First-principles data

Q: What does DFT-HSE06 give for a Sr–Zr defect pair (Sr_Hf–Zr_Hf) in HfO2 in #29 (remark: the host may rearrange around Sr_Hf–Zr_Hf(+2))?
A: The net spin moment (charge +2) is 2 μB.

Q: What does DFT-HSE06 give for As on Si's site next to As on Si's site in 4H-SiC in P63mc?
A: The net spin moment (charge +2) is 0 μB.

Q: What does DFT-HSE06 give for Zn on Y's site in cubic Y2O3 in Ia-3 (remark: the host may rearrange around Zn_Y(+1))?
A: The net spin moment (charge +1) is 2 μB.

Task: estimate the DFT-HSE06 result for N on the O site in beta-Ga2O3.
Answer: net spin moment (charge +4) 1 μB, net spin moment (charge +2) 1 μB, net spin moment (charge +1) 0 μB, net spin moment (charge 0) 1 μB and net spin moment (charge -1) 0 μB

Task: estimate the DFT-HSE06 result for Ca on Ga's site next to a vacancy of Ga in wurtzite GaN in P63mc (remark: Ca_Ga–v_Ga(+1) can rearrange into a lower defect; the host may rearrange around Ca_Ga–v_Ga(+1); Ca_Ga–v_Ga can rearrange into a lower defect).
Answer: net spin moment (charge +1) 1 μB

Q: What does DFT-HSE06 give for a Ca–La defect pair (Ca_Zr–La_Zr) in m-ZrO2?
A: The net spin moment (charge -3) is 0 μB.

Q: What does DFT-HSE06 give for a Hf–Y defect pair (Hf_Al–Y_Al) in α-Al2O3?
A: The net spin moment (charge +1) is 0 μB, the net spin moment (charge 0) is 1 μB and the net spin moment (charge -1) is 0 μB.

Task: estimate the DFT-HSE06 result for a Ga–La defect pair (Ga_Hf–La_Hf) in ordered Hf0.5Zr0.5O2 in #7 (an ordered alloy) (remark: the host may rearrange around Ga_Hf–La_Hf(0)).
Answer: net spin moment (charge 0) 0 μB

Task: estimate the DFT-HSE06 result for a vacancy–vacancy defect pair (v_O–v_Si) in zircon (ZrSiO4) (remark: the host may rearrange around v_O–v_Si(+1); v_O–v_Si can rearrange into a lower defect).
Answer: net spin moment (charge +1) 1 μB

Task: estimate the DFT-HSE06 result for an As–Ga defect pair (As_Ga–Ga_As) in zinc-blende GaAs in #216.
Answer: net spin moment (charge +1) 1 μB, net spin moment (charge 0) 0 μB and net spin moment (charge -2) 0 μB

Task: estimate the DFT-HSE06 result for F on O's site next to a vacancy of O in alpha-SnO in P4/nmm.
Answer: net spin moment (charge +3) 0 μB and net spin moment (charge +1) 0 μB

Q: What does DFT-HSE06 give for a Hf–vacancy defect pair (Hf_Al–v_Al) in rhombohedral LaAlO3?
A: The net spin moment (charge -2) is 0 μB.